According to r2SCAN + Kubo-Greenwood on PBEsol geometries, random substitution of aluminum by zirconium in aluminum (Al) (Fm-3m, no. 225) (concentration of 12.0 per 100 host sites, no thermal vibrations, isotropic average) has a residual resistivity of 68.9 μΩ cm and a residual resistivity per defect concentration of 5.7 μΩ cm per % of sites.

According to LDA + Kubo-Greenwood on PBEsol geometries, random substitution of tantalum by germanium in tantalum (Ta) (Im-3m, no. 229) (concentration of 12.0 per 100 host sites, no thermal vibrations, isotropic average) has a residual resistivity of 66.6 μΩ cm and a residual resistivity per defect concentration of 5.5 μΩ cm per % of sites.

According to LDA + Kubo-Greenwood on PBEsol geometries, random substitution of rhodium by ruthenium in rhodium (Rh) (Fm-3m, no. 225) (concentration of 12.0 per 100 host sites, no thermal vibrations, isotropic average) has a residual resistivity of 5.0 μΩ cm and a residual resistivity per defect concentration of 0.42 μΩ cm per % of sites.

At the PBEsol + Kubo-Greenwood level, randomly placed Mg atoms on Cu sites in Cu (Fm-3m) (25.0 per 100 lattice sites, atoms at rest, averaged over directions) (remark: the lattice partly rebuilt itself on relaxing; a cell changed shape, which a film might not allow) shows a residual resistivity of 10.9 μΩ cm and a residual resistivity per defect concentration of 0.44 μΩ cm per % of sites.

At the PBEsol + Kubo-Greenwood level, a random distribution of interstitial carbon in rhodium silicide (RhSi) (Pnma, no. 62) (concentration of 6.0 per 100 host sites, no thermal vibrations, isotropic average) (remark: not checked against measurements; the host has few or slow carriers, so it may be off severalfold; the interstitials may not be on their most stable site; a cell changed shape, which a film might not allow) shows a residual resistivity of 224 μΩ cm and a residual resistivity per defect concentration of 37 μΩ cm per % of sites.

At the r2SCAN + Kubo-Greenwood on PBEsol geometries level, randomly placed Br atoms on Ru sites in Ru (P63/mmc) (6.2 per 100 lattice sites, atoms at rest, averaged over directions) shows a residual resistivity of 53.9 μΩ cm and a residual resistivity per defect concentration of 8.6 μΩ cm per % of sites.

According to LDA + Kubo-Greenwood on PBEsol geometries, Ru36Si24O40 (amorphous) (melt-quenched, frozen ions) (remark: the same calculation in r2SCAN missed its lab check on glasses; the true value may be far higher, owing to localization; glasses richer in Si come out far too low; its elements have begun to separate, so it may depend on the cell's size; a learned potential made the glass) has a residual resistivity of 467 μΩ cm.

At the PBEsol + Kubo-Greenwood level, random substitution of scandium by zirconium in scandium trialuminide (Al3Sc) (Pm-3m, no. 221) (concentration 12% on the scandium sublattice, 2.9 per 100 sites overall, frozen ions, orientationally averaged) (remark: over 15% unsure, as the sampled cells differ; the extrapolation to zero broadening is over 20% unsure) shows a residual resistivity of 4.4 μΩ cm and a residual resistivity per defect concentration of 1.5 μΩ cm per % of sites.

According to r2SCAN + Kubo-Greenwood on PBEsol geometries, randomly distributed Si vacancies in iron disilicide (FeSi2) (P4/mmm, no. 123) (6.2 per 100 lattice sites, i.e. 9% of the Si sublattice, ferromagnetic initialization, static lattice, directionally averaged, two-current model) (remark: spin mixing could raise it; the host has few or slow carriers, so it may be off severalfold; some moments ended antiparallel, which may not be the lowest order; not fully relaxed; this functional tends to overestimate metals' moments) has a residual resistivity of 161 μΩ cm and a residual resistivity per defect concentration of 26 μΩ cm per % of sites.

According to LDA + Kubo-Greenwood on PBEsol geometries, randomly placed Ar atoms on Co sites in CoSi2 (Fm-3m) (5.8 per 100 lattice sites, or 17% of the Co sites, atoms at rest, averaged over directions) (remark: the lattice partly rebuilt itself on relaxing; a cell changed shape, which a film might not allow) has a residual resistivity of 254 μΩ cm and a residual resistivity per defect concentration of 44 μΩ cm per % of sites.

According to PBEsol + Kubo-Greenwood, randomly placed Ge atoms on Ir sites in Ir (Fm-3m) (2.9 per 100 lattice sites, atoms at rest, averaged over directions) has a residual resistivity of 12.4 μΩ cm and a residual resistivity per defect concentration of 4.3 μΩ cm per % of sites.

According to PBEsol + Kubo-Greenwood, random substitution of aluminum by zinc in copper dialuminide (CuAl2) (I4/mcm, no. 140) (concentration 37% on the aluminum sublattice, 24.8 per 100 sites overall, frozen ions, orientationally averaged) has a residual resistivity of 9.5 μΩ cm and a residual resistivity per defect concentration of 0.38 μΩ cm per % of sites.

According to PBEsol + Kubo-Greenwood, randomly placed Re atoms on Ti sites in TiSi2 (Fddd) (11.9 per 100 lattice sites, or 36% of the Ti sites, atoms at rest, averaged over directions) has a residual resistivity of 247 μΩ cm and a residual resistivity per defect concentration of 21 μΩ cm per % of sites.

According to r2SCAN + Kubo-Greenwood on PBEsol geometries, random substitution of aluminum by zirconium in ruthenium aluminide (RuAl) (Pm-3m, no. 221) (concentration 24% on the aluminum sublattice, 11.8 per 100 sites overall, frozen ions, orientationally averaged) has a residual resistivity of 47.5 μΩ cm and a residual resistivity per defect concentration of 4.0 μΩ cm per % of sites.

At the PBEsol + Kubo-Greenwood level, random substitution of tungsten by tantalum in tungsten carbide (WC) (P-6m2, no. 187) (concentration 6% on the tungsten sublattice, 2.9 per 100 sites overall, frozen ions, orientationally averaged) (remark: the extrapolation to zero broadening is over 20% unsure) shows a residual resistivity of 8.3 μΩ cm and a residual resistivity per defect concentration of 2.8 μΩ cm per % of sites.